{"formula": "InNiF6", "sg": "R-3", "case": "+1.5% uniaxial strain along [0001]", "xc": "DFT (PBEsol)", "remark": "doubtful", "lowest optical phonon frequency at Γ (imaginary shown as negative) [cm⁻¹]": -76.43}
{"formula": "Co2NiAl3", "sg": "C2/m", "xc": "HISS+SOC", "calculated band gap E_g [eV]": 0.00}
{"formula": "Te", "sg": "P3121", "case": "at 2 GPa", "xc": "DFT-LDA", "lowest optical phonon frequency at Γ (imaginary shown as negative) [cm⁻¹]": 78.00}
{"formula": "wurtzite ZnO", "sg": "P63mc", "case": "-1.2% biaxial strain in the (10-10) plane", "xc": "hybrid DFT (HSE06)", "lattice constant c [angstrom]": 5.161, "mass per unit volume [g/cm³]": 5.722, "avg. NN distance r_NN [angstrom]": 1.971, "shortest bond length from Zn to its first coordination sphere [angstrom]": 1.971, "longest Zn–X distance (X = first-shell neighbor) [angstrom]": 1.980, "strain perpendicular to the (10-10) plane [%]": 1.281, "measured": "unstrained ZnO (P63mc): a = 3.25, c = 5.204 Å (bulk), density 5.61 g/cm³ (theoretical density)"}